Calculated properties

Within DFT (PBEsol), neutral V_Al (site 5 of 6) in rhombohedral gallium aluminum antimonide (GaAl₆Sb₇) in R3m (42-atom cell) is found to have a calculated HOMO-LUMO gap of 0.000 eV.